Computed values

1. Be center in Al8Ga28N36: HSE06 configuration-coordinate curves (equal parabolas), with PBE+U band edges corrected to HSE06 barrier to non-radiative hole capture 0.00142 eV
2. Li paired with O in GaN: HSE06 configuration-coordinate curves (equal parabolas), with PBE+U band edges corrected to HSE06 barrier to non-radiative hole capture 0.113 eV
3. Hg in Al8Ga27In1N36: VASP (PBE+U) barrier to non-radiative hole capture 0.398 eV, radiative electron capture rate constant 0.300 10⁻¹³ cm³/s
4. As center in Al12Ga24N36: HSE06 configuration-coordinate curves (equal parabolas), with PBE+U band edges corrected to HSE06 barrier to non-radiative hole capture 0.143 eV
5. Hg center in Al6Ga29In1N36: VASP (PBE+U) barrier to non-radiative hole capture 0.437 eV, radiative electron capture rate constant 0.315 10⁻¹³ cm³/s
6. As in Al22Ga14N36: HSE06 configuration-coordinate curves (equal parabolas), with PBE+U band edges corrected to HSE06 barrier to non-radiative hole capture 0.201 eV
7. Hg center in Al6Ga28In2N36: VASP (HSE06 on PBE+U geometries) barrier to non-radiative hole capture 0.490 eV, radiative electron capture rate constant 0.281 10⁻¹³ cm³/s
8. Zn center in Al2Ga34N36: HSE06 configuration-coordinate curves (equal parabolas), with PBE+U band edges corrected to HSE06 barrier to non-radiative hole capture 0.121 eV
9. C paired with Si in Al12Ga24N36: HSE06 configuration-coordinate curves (equal parabolas), with PBE+U band edges corrected to HSE06 barrier to non-radiative hole capture 0.0131 eV
10. Hg center in Ga33In3N36: VASP (PBE+U) barrier to non-radiative hole capture 0.316 eV, radiative electron capture rate constant 0.291 10⁻¹³ cm³/s
11. Zn center in Al6Ga30N36: VASP (PBE+U) barrier to non-radiative hole capture 0.0604 eV, log10 hole capture coefficient -5.12 cm³/s
12. Li paired with O in AlN: HSE06 configuration-coordinate curves (equal parabolas), with PBE+U band edges corrected to HSE06 barrier to non-radiative hole capture 0.246 eV
13. Sr center in Ga30In6N36: HSE06 configuration-coordinate curves (equal parabolas), with PBE+U band edges corrected to HSE06 barrier to non-radiative hole capture 0.121 eV
14. C center in Ga32In4N36: HSE06 configuration-coordinate curves (equal parabolas), with PBE+U band edges corrected to HSE06 barrier to non-radiative hole capture 0.118 eV
15. Ca center in GaN: HSE06 configuration-coordinate curves (equal parabolas), with PBE+U band edges corrected to HSE06 barrier to non-radiative hole capture 0.0837 eV
16. Hg in Al17Ga13In6N36: HSE06 configuration-coordinate curves (equal parabolas), with PBE+U band edges corrected to HSE06 barrier to non-radiative hole capture 0.637 eV